Calculations on the orthorhombic NbWB(100) surface (space group Cmcm, orthorhombic) (9.7 Å thick film) with DFT (r2SCAN) yield an E_vac − EF of 4.18 eV.

Calculations on the cubic ZrAg2In(110) surface (space group Fm-3m, cubic) (7.1 Å thick film) with DFT-PBEsol yield an E_vac − EF of 4.44 eV.

With r2SCAN+rVV10, we obtain for the (110) surface of Ni3CuAl2 (space group P4/mmm) (8.2 Å film) an E_vac − EF of 4.86 eV.

With hybrid DFT (HSE06), we obtain for a (100) film of Ta3WMo2 (about 9 Å thick (on the ordered crystal's own axes), with Ru for the outermost Mo) an E_vac − EF of 4.68 eV.

Calculations on the tetragonal Sc4FeCo3(100) surface (space group I4/mmm, tetragonal) (6.5 Å thick film) with DFT (r2SCAN) yield an E_vac − EF of 4.10 eV.

Calculations on a (10-10) thin film of Pd4Cu3Ga2 (approximately 7 Å thick, indexed in the ordered unit cell, with Ag on the outermost Cu sites) with mTASK yield an E_vac − EF of 3.80 eV.

With DFT (r2SCAN), we obtain for the (10-10) surface of WCoGe (space group P-62m) (15.6 Å film) an E_vac − EF of 4.41 eV.

With TASK, we obtain for the (100) surface of La2Au2Ga (space group P4/mbm) (11.8 Å film) an E_vac − EF of 2.19 eV.

Calculations on a (11-20) thin film of LaRhGe (approximately 8 Å thick, indexed in the unit cell of the ordered structure) with vdW-DF2 yield an E_vac − EF of 4.17 eV.

Calculations on a 2D sheet of orthorhombic TaMoS2Se2 (space group Pmc21, orthorhombic) (4-layer-thick film) with r2SCAN+rVV10 (remark: doubtful) yield an E_vac − EF of 5.92 eV.

With r2SCAN+SOC, we obtain for the (100) surface of Au3Cu (space group I4/mmm) (9.9 Å film) an E_vac − EF of 4.94 eV.

Calculations on the monoclinic Pd3Ni2(110) surface (space group C2/c, monoclinic) (8.2 Å thick film) with vdW-DF-C09 yield an E_vac − EF of 4.95 eV.

Calculations on the cubic Cs2NpBr6(111) surface (space group Fm-3m, cubic) (6.3 Å thick film) with DFT (r2SCAN) (remark: doubtful) yield an E_vac − EF of 5.28 eV.

Calculations on the monoclinic Ag3Cu4(010) surface (space group Cm, monoclinic) (5.5 Å thick film) with DFT (r2SCAN) yield an E_vac − EF of 4.29 eV.

Calculations on the orthorhombic AuSnBi2(100) surface (space group Pmmn, orthorhombic) (5.9 Å thick film) with DFT (r2SCAN) yield an E_vac − EF of 4.30 eV.

With HSE12s, we obtain for a (10-10) thin film of BaCu2Al (approximately 7 Å thick, indexed in the ordered unit cell, with Ag on the outermost Cu sites) an E_vac − EF of 3.08 eV.

Calculations on a (0001) thin film of InSn3 (roughly 11 Å in thickness, outermost In sites occupied by Al) with hybrid DFT (HSE06) yield an E_vac − EF of 4.15 eV.

With HISS, we obtain for the (110) surface of Fe5Ga (space group C2/m) (10.4 Å film) an E_vac − EF of 3.66 eV.

With DFT (r2SCAN), we obtain for the rhombohedral RuIr3(11-20) surface (space group R-3m, rhombohedral) (6.7 Å thick film) an E_vac − EF of 4.57 eV.

Calculations on the (110) surface of ScPd6Ga2 (space group C2/m) (7.7 Å film) with DFT (r2SCAN) yield an E_vac − EF of 4.58 eV.

With DFT-PBEsol, we obtain for the tetragonal YScSn(100) surface (space group P4/nmm, tetragonal) (10.9 Å thick film) an E_vac − EF of 3.44 eV.

With DFT (LDA), we obtain for the monoclinic Ca2Pd2Au3(110) surface (space group C2/m, monoclinic) (12.0 Å thick film) an E_vac − EF of 3.21 eV.

With N12-SX, we obtain for a (001) thin film of scandium arsenide (ScAs) (thickness ≈ 14 Å) an E_vac − EF of 4.19 eV.

With hybrid DFT (HSE06), we obtain for a (110) thin film of TiNbMnRu (roughly 9 Å in thickness, outermost Mn sites occupied by Re) an E_vac − EF of 4.83 eV.

Calculations on a sheet of ReOF2 with BEEF-vdW yield an E_vac − EF of 7.47 eV.

Calculations on the (10-10) surface of Mg3PdAl3Ge2 (space group P-62m) (11.7 Å film) with DFT (LDA) yield an E_vac − EF of 4.05 eV.

Calculations on the tetragonal CaRh2GaSi(100) surface (space group I4mm, tetragonal) (8.2 Å thick film) with hybrid DFT (HSE06) yield an E_vac − EF of 4.07 eV.

Calculations on a (001) film of AuCuIn (about 14 Å thick (on the ordered crystal's own axes), with Sn for the outermost In) with HISS (remark: doubtful) yield an E_vac − EF of 4.61 eV.

Calculations on the (110) surface of Hf2TaAu (space group P4/mmm) (11.8 Å film) with hybrid DFT (HSE06) yield an E_vac − EF of 4.25 eV.

Calculations on the orthorhombic RuPdO4(100) surface (space group Cmmm, orthorhombic) (9.5 Å thick film) with r2SCAN+rVV10 yield an E_vac − EF of 6.59 eV.

Calculations on the tetragonal In2GaTe2Se(100) surface (space group I4mm, tetragonal) (8.4 Å thick film) with hybrid DFT (HSE06) yield an E_vac − EF of 4.55 eV.

With hybrid DFT (HSE06), we obtain for the monoclinic Nb5V(100) surface (space group C2/m, monoclinic) (19.4 Å thick film) an E_vac − EF of 3.65 eV.